Calculated properties

zircon-type HfSiO4, H(i)-N(O) pair, charge +2, atom: Hf with 7 O at 2.01 to 2.43 Å and 1 N at 2.20 Å, 2.2 Å from the defect by r²SCAN ΔSCF (remark: such values missed their lab check, which had only other elements; the frozen core may make Hf's shifts 10 to 20% too large) => Hf 4f core-level shift relative to the perfect crystal 0.63 eV, initial-state term of ΔE_B(Hf 4f) (defective minus perfect crystal) 0.65 eV, final-state contribution to the Hf 4f core-level shift relative to the perfect crystal -0.02 eV
amorphous HfO2/amorphous In3GaZn2O8 heterostructure, Hf atom (bonded to 6 O at 1.95 to 2.42 Å; 2.2 Å from the defect's centre; 5.0 Å into the amorphous HfO2 from the other interface) at an O vacancy (charge +2; 5.5 Å into the amorphous HfO2 from the interface) in a stack by HSE06 ΔSCF (remark: atoms' shifts narrowly missed their lab check; one small model of the interface; includes a wider rearrangement of the stack; atoms move off their sites; the frozen core made Hf's shifts 21% too large in test molecules) => XPS binding-energy shift of Hf 4f from the same atom's defect-free value 0.69 eV
orthorhombic Hf0.5Zr0.5O2(100) on amorphous SiO2, Hf atom (bonded to 6 O at 1.95 to 2.32 Å; 2.7 Å from the defect's centre; 1.3 Å into the orthorhombic Hf0.5Zr0.5O2 from the interface) at an O vacancy (charge +2; 3.0 Å into the orthorhombic Hf0.5Zr0.5O2 from the interface) in a stack by r²SCAN ΔSCF on HSE06 geometries (remark: atoms' shifts narrowly missed their lab check; one small model of the interface; the alloy is an ordered stand-in; the frozen core made Hf's shifts 21% too large in test molecules) => XPS binding-energy shift of Hf 4f from the same atom's defect-free value 0.28 eV
amorphous HfO2 on amorphous Al2O3, Hf atom (bonded to 1 H at 1.91 Å and 6 O at 2.04 to 2.19 Å; bonded to the added H; 3.3 Å into the amorphous HfO2 from the interface) at interstitial H (charge -1; 3.5 Å into the amorphous HfO2 from the interface) in a stack by r²SCAN ΔSCF on HSE06 geometries (remark: atoms' shifts narrowly missed their lab check; one small model of the interface; includes a wider rearrangement of the stack; the frozen core made Hf's shifts 21% too large in test molecules) => XPS binding-energy shift of Hf 4f from the same atom's defect-free value -0.53 eV